Compound; Method; Remark; Formation energy when neutral (from diamond-structure Si, bcc Mo and α-S) [eV]
Si_Mo with an adjacent S vacancy in freestanding single-layer 2H-MoS₂; rev-vdW-DF2; not checked against measurements; 5.26